[vdW-DF-C09] tetragonal Sr2PdIn2Sn4(101) (I4/mmm), 11.4 Å thick film: density of states within about 0.2 eV of the Fermi level = 0.502 states/eV per atom
[DFT-PBEsol] tetragonal V8Au (I4/mmm): density of states within about 0.2 eV of the Fermi level = 0.988 states/eV per atom, shear modulus (Hill average) = 70.09 GPa, Young's modulus (Hill average) = 188.5 GPa, elastic constant C11 = 298.6 GPa, elastic constant C12 = 158.9 GPa, elastic constant C13 = 151.6 GPa